Simulation summary

With r²SCAN+rVV10, we obtain for Rb$_{2}$Ce$_{2}$HfS$_{6}$ (rubidium cerium hafnium sulfide) in #12 a magnetic moment per atom of 0.18 Bohr magnetons per atom.
With r2SCAN, we obtain for the Ca-Mg-Ir-Sn compound Ca$_{2}$MgIr$_{4}$Sn$_{3}$ in #115 a real part of the relative permittivity at 633 nm of -3.7 and an imaginary part of the dielectric function at 633 nm of 20.
With r²SCAN+U, we obtain for KV2(PO4)3 in Cc an E$_{hull}$ of 0.0 meV atom⁻¹ and a crystallographic density D$_{x}$ of 3.08 g cm⁻³.
Calculations on the Ba-Mg-Zn compound Ba$_{6}$Mg$_{5}$Zn in #65 with r2SCAN yield a g(E$_{F}$) of 0.81 per eV per atom.
With r²SCAN+U, we obtain for Na3MnCr2O6 in C2/m a magnetic moment per atom of 0.00 Bohr magnetons per atom.
Calculations on Sr$_{2}$Ca$_{3}$As$_{4}$ (strontium calcium arsenide) in #14 with r²SCAN+rVV10 yield a modulus of rigidity (G) of 32.1 GPa, a Young's modulus of 79.0 GPa, a Poisson's ratio of 0.23, a crystallographic density D$_{x}$ of 4.14 g cm⁻³, a K of 48.2 GPa and an A^U of 0.19.
With r²SCAN+U, we obtain for CoB$_{2}$S$_{4}$O$_{16}$ in #14 a hole effective mass m$_{h}$* at 10° from [100] of 25 mₑ and a m$_{h}$* along b of 34 mₑ.
Calculations on AgMgIn$_{2}$Te$_{4}$ (silver magnesium indium telluride) in #42 with r²SCAN+rVV10 yield a σ$_{abs}$/V for a small spherical nanoparticle in water at λ = 400–700 nm of 7.3 μm²/μm³ and a σ$_{abs}$/V for a small spherical nanoparticle in water at λ = 700–1350 nm of 7.6 μm²/μm³.
Calculations on CsBiP2S6 in P21 with r²SCAN+rVV10 yield an atomic volume of 26.3 Å3/atom.
With HSE06, we obtain for AgCu2VSe4 in P-42m a theoretical bandgap of 1.62 eV.
Calculations on K$_{3}$Mg(CO$_{3}$)(PO$_{4}$) in #59 with r2SCAN yield an atomic volume of 13.7 Å3/atom.
Calculations on the La-Pt-Zn compound LaPt$_{2}$Zn$_{2}$ in #139 with r2SCAN yield an atomic volume of 19.4 Å3/atom.